{"formula": "ordered SnS0.5Se0.5", "sg": "Pmc21", "case": "sheet, 3-layer stack", "xc": "rev-vdW-DF2", "mean nearest-neighbour (NN) spacing [Å]": 2.684, "height difference Δz between the highest and lowest atoms [Å]": 14.37, "mean interlayer distance [Å]": 5.729}
{"formula": "(11-20) PdNi surface", "sg": "R-3m", "case": "t_film = 6.7 Å", "xc": "DFT (PBE)", "work function φ [eV]": 4.52}
{"formula": "In3SbAs2", "sg": "Cmc21", "xc": "MACE-MPA-0 (machine-learned potential)", "ΔE_f [eV atom⁻¹]": -0.20}
{"formula": "Co9Ag2Cu", "sg": "Pm", "xc": "DFT (PBEsol)", "net spin moment [μ_B/atom]": 1.20}
{"formula": "Sc2Sb2S3Te3", "sg": "Cm", "case": "sheet, number of layers: 1", "xc": "PBE+D3(BJ)", "valence band maximum below the vacuum level [eV]": 5.09}
{"formula": "CdCl2-type cadmium(II) bromide", "case": "sheet, number of layers: 1", "xc": "PBE+D3", "cleaving energy [J m-2]": 0.19}
{"formula": "Sn3S5Se", "sg": "R3", "case": "sheet, number of layers: 1", "xc": "PBE+D3(BJ)", "remark": "doubtful", "valence band maximum below the vacuum level [eV]": 6.63}
{"formula": "(110) ordered GaSe0.5S0.5 surface", "sg": "Pmn21", "case": "t_film = 10.4 Å", "xc": "PBEsol+D3(BJ)", "electron affinity χ [eV]": 4.16}
{"formula": "SnS2", "sg": "Fd-3m", "case": "(001) surface, 7.8 Å film", "xc": "HSE06@PBE", "computed min. direct gap [eV]": 1.947, "observed": "bulk SnS2 (CdI2 type, P-3m1): smallest direct gap = 2.88 eV (single crystal, forbidden direct transitions, optical absorption)"}
{"formula": "ordered Ge0.375Si0.625", "sg": "Amm2", "case": "neutral silicon vacancy (next to 4 Ge), 32-atom supercell, Ge-rich conditions", "xc": "rev-vdW-DF2", "remark": "doubtful: it includes the strain energy of another functional's geometry", "formation energy [eV]": 2.12}
{"formula": "Ca8BiSb3O2", "sg": "Amm2", "xc": "SevenNet-0 (machine-learned potential)", "polycrystalline shear modulus in the Voigt-Reuss-Hill approximation [GPa]": 22.19, "polycrystalline Young's modulus (Hill) [GPa]": 57.08, "highest Γ-point phonon frequency of the simulation cell [cm^-1]": 334.6, "Ca4Sb2O–Ca4Bi2O mixing energy (I4/mmm endmembers as reference) [meV atom⁻¹]": 1.610, "ν_VRH": 0.286, "longitudinal wave speed c_L in a polycrystal [km/s]": 4.209}
{"formula": "Fe8SnGeSi6", "sg": "R3", "xc": "DFT (PBE)", "ΔE_f [eV atom⁻¹]": -0.28}
{"formula": "β-yttrium pyrosilicate", "sg": "C2/m", "xc": "DFT (PBE)", "min. internuclear distance [Å]": 1.636}
{"formula": "CaH12O6I2", "sg": "P321", "case": "S substituting for I, 1 in 4", "xc": "DFT (PBEsol)", "unit cell dimension a [Å]": 8.304, "unit cell dimension c [Å]": 3.928, "mean distance between the dopant and its 6 nearest neighbours [Å]": 2.347, "ΔV_atom/V_atom [%]": -4.285}
{"formula": "C15 TaCo2", "case": "cobalt-site zinc, 1 of 16 replaced", "xc": "DFT (PBE)", "remark": "doubtful", "total magnetization of the cell [μB]": 1.714}
{"formula": "Mg2Zn2SnSiO8", "sg": "Imm2", "xc": "r2SCAN+D3(BJ)-ATM", "mean electronic dielectric constant ε_∞": 3.621, "orientationally averaged refractive index in the long-wavelength limit": 1.903}
{"formula": "cubic sodium thioantimonate", "xc": "GLLB-SC", "computed min. direct gap [eV]": 3.728}
{"formula": "ScAlO3", "sg": "C2/m", "case": "(001) surface, 12.8 Å film", "xc": "rigid-ion Morse (force field)", "surface energy per unit area [J m-2]": 1.34}
{"formula": "MgIn2Sb", "sg": "Cm", "case": "(010) surface, 10.3 Å film", "xc": "PBE+D3(BJ)", "work function φ [eV]": 4.08}
{"formula": "AgAl5S8", "sg": "F-43m", "case": "neutral sulfur vacancy (next to 4 Al), relative to the pure elements, supercell of 28 atoms", "xc": "DFT (PBE)", "formation energy [eV]": 3.43}
{"formula": "(11-20) ordered PbS0.6Se0.4 surface", "sg": "R-3m", "case": "t_film = 8.5 Å", "xc": "DFT-LDA", "valence band maximum below the vacuum level [eV]": 4.84}
{"formula": "H4MgMnO4", "case": "sheet", "xc": "HSE06 hybrid DFT", "remark": "not the ground state", "maximum local spin moment [μB]": 4.594}
{"formula": "TiAlC2", "sg": "R-3m", "case": "neutral titanium vacancy, relative to the pure elements, supercell of 28 atoms", "xc": "DFT (PBE)", "formation energy [eV]": 8.00}
{"formula": "(11-20) AuAg surface", "sg": "P-6m2", "case": "t_film = 7.3 Å", "xc": "PBEsol+D3(BJ)", "remark": "doubtful", "N(E) within ~0.2 eV of E_F [states/eV per atom]": 0.359}
{"formula": "(010) HfZr5N6 surface", "sg": "C2/m", "case": "t_film = 14.5 Å", "xc": "DFT (PBEsol)", "mean nearest-neighbour (NN) spacing [Å]": 2.209, "separation of the film's two opposite outermost atomic planes [Å]": 12.67, "min. internuclear distance [Å]": 2.136}
{"formula": "TaWN2", "sg": "Imm2", "case": "neutral tantalum vacancy, relative to the pure elements, supercell of 32 atoms", "xc": "SevenNet-l3i5 (machine-learned potential)", "formation energy [eV]": 1.71}
{"formula": "MgCdZn2S4", "sg": "R3m", "case": "zinc-site aluminum (site 1 of 2), 1 of 8 replaced", "xc": "PBE+D3(BJ)", "remark": "doubtful: it includes the strain energy of another functional's geometry", "substitution energy E_sub [eV]": 0.73}
{"formula": "SrMg2N2", "sg": "P-3m1", "xc": "WC", "computed min. direct gap [eV]": 1.656}
{"formula": "Au4In4SnSb3", "sg": "Amm2", "xc": "r2SCAN meta-GGA", "V/N [A^3/atom]": 25.0}
{"formula": "ordered AlSe0.5S0.5", "sg": "R3m", "case": "sheet, number of layers: 1", "xc": "HSE06@PBE", "remark": "doubtful", "electron affinity χ [eV]": 3.69}
{"formula": "Cs2AgInCl2F4", "sg": "I4/mmm", "xc": "PET-MAD-S 1.6 (machine-learned potential)", "remark": "doubtful: the cell and its end members may not have kept one structure", "Cs2AgInCl6–Cs2AgInF6 mixing energy (Fm-3m endmembers as reference) [meV atom⁻¹]": 49.39}
{"formula": "ordered Ge1.5Si1.5N4", "sg": "P-6", "case": "nitrogen-site oxygen (next to 3 Si), 1 of 16 replaced", "xc": "mBJ", "remark": "doubtful", "total magnetization of the cell [μB]": 0.001, "maximum local spin moment [μB]": 0.000}